Calculated properties

Crystal & Space group & System & Method & Remark & Result \\
\hline
γ-Au5Zn8 & I-43m & - & r2SCAN & - & magnetization M 0.00 μB/atom \\
InCd2AgS4 (110) & #31 & - & r2SCAN & - & ionisation energy 6.03 eV \\
Hf4N5 & #87 & - & r2SCAN & - & volume per atom 12.6 A^3/atom \\
Zr3PbO & Cmcm & interstitial C & r2SCAN & with one O atom pushed out of its site, with the framework broken & binding energy (BE) of one additional C atom 1.91 eV \\
Pt4PrB (10-12) & #191 & - & r2SCAN & - & work function Φ 4.44 eV \\
Mg3Hg12FeS16 & I-43m & (100) surface & r2SCAN+rVV10 & - & γ_surf 0.52 J m-2 \\
In4HgAs4Se & #160 & start: HSE06 & GW (G₀W₀@HSE06) & - & calculated bandgap 0.49 eV \\
BaCu4S4 & P-3m1 & - & r2SCAN & - & volume per atom 18.2 A^3/atom \\
YBO3 (yttrium borate) & #62 & - & HSE06 & - & calculated smallest direct gap 6.72 eV \\
PbMgCa & #62 & - & r2SCAN+rVV10 & - & bulk modulus 42 GPa \\
Ta6W3Re & P21/m & (31-1) surface & r2SCAN & - & γ_surf 3.01 J m-2 \\
AgHf2N (150) & #63 & - & r2SCAN & - & γ_surf 1.72 J m-2 \\
Ga2Mg2Se5 & #164 & - & r2SCAN+rVV10 & - & calculated density 4.64 g/cm3; decomposition energy (negative if stable) 8 meV per atom; energy of cohesion 3.62 eV atom⁻¹ \\
GaNiY (201) & #62 & NSP calculation & r2SCAN+rVV10 & - & γ_surf 1.59 J m-2 \\
InAlN2 & Pmc21 & Cd on Al's site & r2SCAN, against HSE06's band edges & - & acceptor ionization energy ΔE_A from the valence band edge 0.85 eV; deepest defect level measured from the nearest band edge 0.85 eV \\
SmCuAsO & P4/nmm & - & HSE06 & - & E_form -1.78 eV atom⁻¹ \\
SnHgCs2Te4 & #121 & - & HSE06 & - & calculated smallest direct gap 1.82 eV; calculated band gap with SOC 1.06 eV \\
Sr2YAg5S6 & C2/m & - & r2SCAN & - & E_form -1.22 eV atom⁻¹ \\
InVTi2 (110) & #63 & slab: large & BEEF-vdW, on RPBE's structures & - & adsorption energy ΔE_H calculated with the BEEF-vdW functional -0.94 eV \\
SrLaGaO4 (strontium lanthanum gallate) & #19 & - & r2SCAN & - & volume per atom 14.8 A^3/atom \\
MoNbO4 & #65 & - & r2SCAN+U & - & calculated density 5.85 g/cm3; decomposition energy (negative if stable) 15 meV per atom \\
NaCl-type barium polonide & - & - & HSE06 with spin-orbit coupling where it matters, averaged at 300 K, over all directions & - & HSE06 mean hole effective mass m_h* 0.38 mₑ \\
Ti15ZnN16 & #229 & - & r2SCAN & - & modulus of rigidity 190 GPa; Young's modulus of elasticity 468 GPa \\
IrZrSi & #62 & - & r2SCAN+rVV10 & - & E_surf for the lowest-energy termination of the most easily formed face 2.47 J m-2 \\